First-principles data

crystal	symmetry	system	measured	functional	remark	result
HZO	No. 7	Y_Hf-Y_Hf, an ordered alloy	-	HSE06	-	transition level above valence band (0/-2) 0.78 eV; transition level below conduction band (0/-2) 4.80 eV
PtP2O6	No. 53	point defect V_O, site 8i at 0.11 0.26 0.83	-	DD-RSH-CAM	further charges may be stable	transition level above valence band (0/-1) 4.78 eV; transition level below conduction band (0/-1) 2.38 eV; transition level above valence band (-1/-2) 6.18 eV; transition level below conduction band (-1/-2) 0.97 eV
LiMg4Os2H13	P63/mmc	Os vacancy	-	HSE06	further charges may be stable	transition level above valence band (+2/0) 2.49 eV; transition level below conduction band (+2/0) 2.10 eV; transition level above valence band (0/-2) 3.36 eV; transition level below conduction band (0/-2) 1.23 eV
zinc telluride	No. 216	V_Zn-P_Te	-	r2SCAN	the host may rearrange around P_Te–v_Zn(+1); P_Te–v_Zn can rearrange into a lower defect	transition level above valence band (+1/-1) 0.08 eV
Lu3B5O12	No. 53	point defect Cl_O, site 4h at 0 0.24 0.07	-	HSE06	-	transition level above valence band (+1/-1) 5.86 eV; transition level below conduction band (+1/-1) 1.30 eV
Li4Ca2MgSi2N6	No. 12	point defect V_N, site 8j at 0.18 0.14 0.25	-	HSE06	further charges may be stable	transition level above valence band (+3/+2) 0.45 eV; transition level below conduction band (+3/+2) 4.14 eV; transition level above valence band (+2/+1) 0.91 eV; transition level below conduction band (+2/+1) 3.68 eV; transition level above valence band (+1/0) 3.67 eV; transition level below conduction band (+1/0) 0.92 eV
witherite (barium carbonate)	No. 62	point defect N_O, site 4c at 0.09 0.25 0.6	-	HSE06	further charges may be stable	transition level above valence band (0/-1) 3.11 eV; transition level below conduction band (0/-1) 3.16 eV
perovskite BiRhO3	-	point defect V_O, site 8d at 0.19 0.54 0.67	-	r2SCAN with HSE06 band edges	-	transition level above valence band (0/-1) 1.03 eV; transition level below conduction band (0/-1) 0.68 eV; transition level above valence band (-1/-2) 1.54 eV; transition level below conduction band (-1/-2) 0.17 eV
Cs2PtC2	No. 164	point defect V_Cs	-	r2SCAN with HSE06 band edges	-	transition level above valence band (0/-1) 0.05 eV; transition level below conduction band (0/-1) 1.88 eV
iron disilicide	No. 64	point defect Al_Si, site 16g at 0.13 0.04 0.73	FeSi2 (β, Cmce): defect level above the valence band = 0.1 eV (for Al, acceptor, Si site, approximate)	r2SCAN with HSE06 band edges	-	transition level above valence band (0/-1) 0.24 eV; transition level below conduction band (0/-1) 1.35 eV
Ba2NdSbO6	No. 148	point defect Mg_Nd	-	HSE06	4f levels left out	transition level above valence band (+2/+1) 0.33 eV; transition level below conduction band (+2/+1) 5.39 eV; transition level above valence band (+1/0) 0.66 eV; transition level below conduction band (+1/0) 5.07 eV; transition level above valence band (0/-1) 0.67 eV; transition level below conduction band (0/-1) 5.06 eV
Ti2RhIrAs2	No. 6	point defect C_As, site 1b at 0.12 0.5 0.88	-	HSE06	further charges may be stable	transition level above valence band (+1/-1) 0.34 eV; transition level below conduction band (+1/-1) 1.38 eV
Ba3In2O6	No. 139	point defect Sn_In	-	HSE06	-	transition level above valence band (+1/0) 2.09 eV; transition level below conduction band (+1/0) 0.01 eV
SrY2Si3O10	No. 2	point defect N_O, site 2i at 0.24 0.89 0.49	-	HSE06	-	transition level above valence band (+2/+1) 0.86 eV; transition level below conduction band (+2/+1) 5.96 eV; transition level above valence band (+1/0) 1.81 eV; transition level below conduction band (+1/0) 5.01 eV; transition level above valence band (0/-1) 2.64 eV; transition level below conduction band (0/-1) 4.18 eV
CdInPSe	No. 160	point defect V_P	-	r2SCAN+rVV10 with HSE06 band edges	further charges may be stable	transition level above valence band (+3/+1) 0.32 eV; transition level below conduction band (+3/+1) 1.04 eV; transition level above valence band (+1/-1) 0.92 eV; transition level below conduction band (+1/-1) 0.45 eV
IGZO	No. 10	V_Zn-N_O, an ordered alloy	-	PBE0	N_O–v_Zn(+3) can rearrange into a lower defect; the host may rearrange around N_O–v_Zn(+3); N_O–v_Zn(+2) can rearrange into a lower defect; the host may rearrange around N_O–v_Zn(+2); N_O–v_Zn can rearrange into a lower defect	transition level above valence band (+3/+2) 1.99 eV
ZnAlPSe	No. 160	point defect F_Se	-	HSE06	-	transition level above valence band (+1/-1) 2.06 eV; transition level below conduction band (+1/-1) 0.85 eV
ZnIn2SnP4	No. 121	point defect Sn_In	-	HSE06	-	transition level above valence band (+1/0) 1.46 eV; transition level below conduction band (+1/0) 0.00 eV
calcium selenogallate	No. 97	point defect Se_Ga	-	HSE06	further charges may be stable	transition level above valence band (-1/-3) 1.99 eV; transition level below conduction band (-1/-3) 0.64 eV
CaSeO4	I41/a	Ca vacancy	-	r2SCAN with HSE06 band edges	further charges may be stable	transition level above valence band (-1/-2) 2.00 eV; transition level below conduction band (-1/-2) 3.78 eV
Cu2Al2TeSe3	No. 5	point defect Mg_Al	-	r2SCAN with HSE06 band edges	-	transition level above valence band (0/-1) 0.08 eV; transition level below conduction band (0/-1) 2.01 eV
ZnGa2GeN4	No. 121	point defect V_Zn	-	HSE06	further charges may be stable	transition level above valence band (+1/-1) 0.78 eV; transition level below conduction band (+1/-1) 2.21 eV; transition level above valence band (-1/-2) 1.46 eV; transition level below conduction band (-1/-2) 1.53 eV
KAgO	No. 139	point defect Cd_Ag	-	HSE06	-	transition level above valence band (+1/0) 2.08 eV; transition level below conduction band (+1/0) 0.86 eV; transition level above valence band (0/-1) 2.82 eV; transition level below conduction band (0/-1) 0.12 eV
ErBi2O4Cl	No. 123	point defect V_Bi	-	r2SCAN with HSE06 band edges	further charges may be stable; 4f levels left out	transition level above valence band (-2/-3) 1.13 eV; transition level below conduction band (-2/-3) 1.32 eV